DFT results

Crystal & Case & Functional & Remark & Energy of the final state relative to the neutral dangling bond alone and HF in the gas [eV] \\
\hline
SiO$_2$ on strained Si$_{0.5}$Ge$_{0.5}$(001), lattice-matched in-plane to Si & Si dangling bond (backed by two Si and one Ge, a centre of the Pb family) near the interface, 0.9 Å into the Si0.5Ge0.5 from interface 1, total charge 0, reaction: Si• + HF → Si-F + H & HSE06 & one path at one site in one model; the released atom ends up bonded, not free; an end point may not be fully relaxed; the path dips below its end; not checked against measurements & -0.09 \\